Calculated properties

Compound & Symmetry & System & Theory & Remark & Result \\
\hline
W2Ru2Cu3Ni & Fmmm & - & GGA-PBEsol & - & formation energy 0.21 eV per atom \\
ordered InGa$_{0.5}$Al$_{0.5}$O$_{3}$ & R$\bar{3}$ & - & DD-RSH-CAM & - & computed band gap 4.67 eV \\
Ag$_{2}$Cu$_{3}$Al$_{8}$ intermetallic & Cmmm & (110)-oriented surface, 13.7 Å thick film & HSE & - & work function 4.30 eV \\
α-cristobalite germanium dioxide & P4$_{1}$2$_{1}$2 & neutral vacant germanium site, 24-site supercell, μ_O at the O-rich limit & GGA-PBEsol & - & formation energy 6.55 eV \\
(010)-oriented ordered Ba$_{0.5}$Sr$_{0.5}$Ge surface & Pmc2$_{1}$ & 12.5 Å thick film & r²SCAN & - & density of states within about 0.2 eV of the Fermi level 0.654 states/eV per atom \\
MnAl3 & Fmmm & - & r²SCAN & - & magnetic moment 0.48 μB per atom \\
PtAg$_{2}$Cu$_{4}$ intermetallic & R3m & (11$\bar{2}$0)-oriented surface, 4.1 Å thick film & N12 & - & density of states within about 0.2 eV of the Fermi level 0.528 states/eV per atom \\
Pt$_{2}$CuIn intermetallic & P4/mmm & - & GGA-PBEsol & - & density of states within about 0.4 eV of the Fermi level 0.271 states/eV per atom; shear modulus (Hill average) 71.24 GPa; Young's modulus (Hill average) 190.9 GPa; elastic constant C11 267.0 GPa; elastic constant C12 161.6 GPa; elastic constant C13 167.4 GPa \\
vanadium tantalum niobium carbide (V$_{2}$TaNb$_{2}$C$_{5}$) & C2/m & (100)-oriented surface, 13.3 Å thick film & GGA-PBEsol & - & surface energy 3.35 J/m² \\
Sc$_{5}$Rh$_{6}$Ga intermetallic & Immm & neutral vacant scandium site (site 2 of 3), 24-atom supercell & HISS & - & density of states within about 0.4 eV of the Fermi level 0.241 states/eV per atom \\
scandium palladium arsenide (ScPd$_{4}$As$_{2}$) & P4$_{2}$/mnm & silicon incorporated on the arsenic sublattice, substitution level 1/8 & HSE & - & substitution energy -0.52 eV \\
zirconium osmium arsenide (ZrOsAs) & P31m & neutral zirconium-on-osmium antisite, pure-element reservoirs, 27-atom supercell & PET-OMAD-S (machine-learned potential) & - & formation energy -0.03 eV \\
NaBaHgBi intermetallic & F$\bar{4}$3m & neutral sodium-on-barium antisite, 32-atom supercell & r²SCAN & - & mean outward shift of the defect site's first shell of neighbours -0.225 Å; largest shift of a host atom 0.336 Å \\
scandium niobate (ScNbO$_{4}$) & C2/c & - & HSE & - & shortest distance between two atoms 1.849 Å \\
Nb3MoN4 & P-6m2 & neutral Mo-on-Nb antisite (site 2 of 2), 32-atom cell & AM05 & - & density of states within about 0.4 eV of the Fermi level 0.390 states/eV per atom \\
AgSn4Se5 & I4/m & (110) surface, 13.0 Å film & r²SCAN & - & computed band gap 0.00 eV \\
TaIrCo intermetallic & P6$_{3}$/mmc & (10$\bar{1}$0)-oriented surface, 14.6 Å thick film & vdW-DF-cx & - & density of states within about 0.2 eV of the Fermi level 0.761 states/eV per atom \\
monoclinic Cl6 Ho1 Na3(001) surface & P21/c, no. 14 & 10.1 Å thick layer & HSE & - & computed band gap 5.57 eV \\
barium tin telluride (BaSn$_{5}$Te$_{6}$) & C2/m & (010)-oriented surface, 13.6 Å thick film & r2SCAN+SOC & - & computed band gap 0.58 eV \\
VNi$_{2}$Zn intermetallic & P4/mmm & (110)-oriented surface, 3.6 Å thick film & HISS & doubtful: it includes the strain energy of another functional's geometry & surface energy 2.25 J/m² \\
(110)-oriented rocksalt cerium monoxide surface & - & 12.2 Å thick film & GGA-PBEsol & - & computed band gap 0.00 eV \\
FeSi2 & P4/mmm & Ca substituting for Fe, 1 in 8 & BEEF-vdW & - & density of states within about 0.4 eV of the Fermi level 0.459 states/eV per atom; spin polarisation near the Fermi level 21.83 %; net spin moment of the cell 2.761 μB; largest spin moment on one atom 0.635 μB \\
MgLaPt intermetallic & P31m & neutral carbon interstitial, pure-element reservoirs, 27-atom supercell & HSE & doubtful: it includes the strain energy of another functional's geometry & formation energy 1.40 eV \\
ordered Li$_{2}$Te$_{0.25}$S$_{0.75}$ & Pm$\bar{3}$m & arsenic incorporated on the tellurium sublattice, substitution level 1/4 & r²SCAN & - & net spin moment of the cell 1 μB; largest spin moment on one atom 0.296 μB \\